First-principles data

HSE06 predicts that Al on Si's site with added H near the interface of nitrided SiO2 on 4H-SiC(11-20) (2.1 Å into the 4H-SiC from interface 1) (remark: one site in one model; a metastable level; the passivant doesn't stay bonded at the defect; its depth differs with its charge; this method missed its lab check) has a position of the -1/-2 charge transition level relative to the valence-band maximum of 4H-SiC of 2.21 eV.
r²SCAN gives diffusion of the pair of substitutional P and a vacancy on Ni sites along the Σ9 (221)[1-10] symmetric tilt grain boundary in CsCl-type NiAl (remark: not checked against measurements; a lower path may exist) a [1-10] migration barrier of 2.15 eV.